Simulation summary

DFT-PBEsol gives the (10-11) face of germanium triphosphide [R-3m, No. 166] (10.3 Å slab) an electron work function of 4.48 eV.
As measured, TiSi2 (Fddd) has a work function of 3.95 eV. optB86b-vdW predicts that the (001) surface of C54 TiSi2 [Fddd] (8.4 Å film) has an electron work function of 3.90 eV.
DFT-PBEsol predicts that the (111) face of NaTl-type LiZn [Fd-3m, No. 227] (3.5 Å slab) has an electron work function of 3.78 eV.
DFT (LDA) gives a 2D slab of GeBi2Te4 [R3m, No. 160] (2-layer slab) (remark: doubtful) an electron work function of 5.45 eV.
When NiSi (Pnma) is measured, the work function is 4.84 eV (approximate value). vdW-DF-cx predicts that the (100) face of orthorhombic nickel monosilicide [Pnma, No. 62] (10.2 Å slab) has an electron work function of 4.96 eV.
DFT-HSE06 gives a neutral Ti vacancy in a sheet of HfTiTe4 (36-atom cell) (remark: doubtful: this k-mesh is coarse for a metal) an electron work function of 5.25 eV.
DFT-r2SCAN gives the (11-20) face of EuZn2PAs [P3m1, No. 156] (6.1 Å slab) an electron work function of 3.41 eV.
DFT (LDA) gives a 2D slab of CdI2-type iron(II) bromide (4-layer slab) an electron work function of 5.14 eV.
DFT-r2SCAN gives the (001) surface of RuCoSi2 [P21] (9.1 Å film) an electron work function of 4.46 eV.
DFT-r2SCAN gives the (100) face of epsilon-Au3In (7.1 Å slab) an electron work function of 4.75 eV.
WC predicts that the (001) face of AuIn2Sn2 [C2/m, No. 12] (6.4 Å slab) has an electron work function of 4.24 eV.
TPSS gives Re replacing Mo in a sheet of molybdenum disulfide (with 25% rhenium) an electron work function of 4.02 eV.
DFT-PBEsol predicts that a thin (100)-oriented layer of ordered Hf0.5Zr0.5Si (slab thickness of about 11 Å, indexed in the ordered cell, Zr atoms nearest the surface replaced with Ti) has an electron work function of 4.12 eV.
DFT-PBEsol predicts that the (010) surface of TaNbCS [Imm2] (7.9 Å film) has an electron work function of 4.60 eV.
DFT (LDA) predicts that a thin (100)-oriented layer of CaCO (~9 Å thick, outermost C replaced by Si) has an electron work function of 3.95 eV.
PBE+D3(BJ) predicts that a 2D slab of Janus PtSSe (5-layer slab) (remark: doubtful) has an electron work function of 5.64 eV.